AuBiOTe (Cmme) by HSE06 => calculated energy gap 0.48 eV
rhombohedral La3Se2SF3 (R32) by PBEsol => B0 90 GPa
AlB2-type chromium diboride, +1.5% [1-100]/[11-20] shear strain by PBEsol => total magnetic moment per atom 0.19 μ_B/atom
tetragonal Ga4Pb (I4/m) by PBEsol => softest optical mode frequency at q = 0 (negative if unstable) 28.63 1/cm
tetragonal TaNbIr4Al6 (I4/mmm) by r2SCAN => mean atomic volume 14.5 A^3/atom
tetragonal WMoRh2 (P4/mmm) by PET-OMat-S (machine-learned potential) => elastic tensor component C44 176.7 GPa, ν_VRH 0.278, polycrystalline P-wave velocity 5.809 km s⁻¹, transverse sound velocity vt of the polycrystalline aggregate 3.222 km s⁻¹, elastic Debye temperature θD 434.8 K
rhombohedral MgCd2SnO4 (R3m), at the lattice parameters of MgCd2ZnO4 by r2SCAN => near-Fermi-level density of states (DOS, window half-width ≈ 0.2 eV) 0.140 states/eV per atom
Ba2Sb (Fm-3m) by HSE06 => formation enthalpy -1.01 eV per atom